[transition-state theory on rev-vdW-DF2//r2SCAN+rVV10 (no better than guessing on published processes)] bare W(110) vs. amorphous Si3N4 (4.3 nm⁻² NH2, 4.3 nm⁻² NH), initial uptake of HfCl4 after the inhibitor butyltrihydroxysilane (100 Pa; a layer with a one-molecule gap in each cell wherever it stays), precursor at 10 Pa (remark: this method missed its lab check on sticking probabilities; first steps on ideal surfaces, not a film's selectivity; one patch of a glass that a learned potential made; the slab has a lower form; this approach missed its lab check on selectivity; uptake on Si3N4 may be too high; uptake on W(110) is rough): log10[uptake rate on W(110) / uptake rate on Si3N4] at 150 °C = -10.2, log10[uptake rate on W(110) / uptake rate on Si3N4] at 250 °C = -9.2, log10[uptake rate on W(110) / uptake rate on Si3N4] at 350 °C = -8.5